SCAN+rVV10 gives CsSiS3 in No. 2 (remark: doubtful) a hole mass (harmonic mean over directions) of 1.517 m_e.